Y2Ru3Ge5 [#72] (element: Y) was studied in PBEsol, harmonic, where its lowest Γ-point optical phonon frequency (PBEsol, negative if imaginary) equals 28 cm⁻¹, its GGA-PBEsol frequency of the top Gamma-point phonon excluding the LO shift equals 309 cm⁻¹, its PBEsol frequency of the softest cell-doubling mode (negative values denote imaginary modes) equals 58 cm⁻¹, its largest imaginary phonon frequency from PBEsol (shown as negative, 0 if none) equals 0 cm⁻¹, its maximum phonon frequency (PBEsol) equals 312 cm⁻¹ and its mean vibrational frequency calculated with the PBEsol functional equals 172 cm⁻¹. Within DFT-r2SCAN, ZnIn2SnP4 [#82] is found to have a density of 4.64 g/cm3, a formation energy with respect to competing phases of 3 meV per atom and a cohesive energy of the solid of 3.20 eV/atom. the AgHg2InSe4(001) surface [#121] was studied in r2SCAN+rVV10, where its surface formation energy equals 0.24 J/m2. KNbSe2 [#194] was studied in r2SCAN+rVV10, where its magnetic moment equals 0.00 μB per atom. K3Y(BO3)2 [Pnnm] was studied in Slack's formula on r2SCAN's elastic constants, where its Slack-model lattice thermal conductivity κL at 300 K equals 0.293 W m⁻¹ K⁻¹. Within SCAN, ZnTe [F-43m] is found to have a ΔEf of -0.48 eV/atom. As measured, it has a formation enthalpy of -28.1 kcal/mol (298 K). Within DFT-r2SCAN, the Ti4C3O(01-18) surface [#166] is found to have a surface formation energy of 1.66 J/m2. MnCoB [Fmmm] was studied in DFT-r2SCAN, where its bulk modulus K equals 201 GPa.